DFT results

## Ga6AlAsSb6 [Imm2], +0.5% uniaxial strain along [100]
HISS+SOC results
volume: 27.5 Å³/atom